First-principles data

crystal, symmetry, system, theory, remark, result
Hg4SrBiAs, R-3m, 2 + 2 superlattice, HSE06, doubtful: it includes the strain energy of another functional's geometry, ΔEf -0.21 eV per atom
YMg2Ge2, "I4/mmm, #139", -, r²SCAN, -, ΔEf -0.51 eV per atom
Ag2AsPSe2, Pmn21, 2 + 2 superlattice, PBEsol, -, ΔEf -0.02 eV per atom
CoNbTaTi, "F-43m, #216", -, r²SCAN, -, a 6.252 Å; density ρ 10.34 g cm⁻³; nearest-neighbor distance averaged over all atoms 2.707 Å; average distance from Nb to its 8 nearest neighbors 2.707 Å